An F atom (bonded to C; one of 3 alike) of intact adsorbed CF3COOH on clean (0001) surface of cobalt (areal coverage of 1.19 per square nanometer) was studied in r2SCAN on r2SCAN+rVV10 geometries, where its Bader charge on F in the ground state equals -0.67 e, its Bader charge of F with the core hole (hole charge included) equals 0.04 e, its screening electrons gained by the adsorbate with the core hole (Bader count, which overstates charge transfer) equals 0.45 and its range of initial-state F 1s core-level shifts among like atoms (max − min) equals 0.14 eV.